First-principles data

Calculations on Al2GaNi2Ge [P-4m2] with r2SCAN yield a net magnetization of 0.00 μ_B/atom.